{"formula": "cubic double perovskite strontium aluminum tantalate", "case": "Hf(Sr) defect, sublattice concentration 1/8", "xc": "optB88-vdW", "theoretical maximum bandgap in the neighbourhood of the Fermi energy [eV]": 2.855, "theoretical highest occupied to lowest unoccupied eigenvalue gap [eV]": 0.682}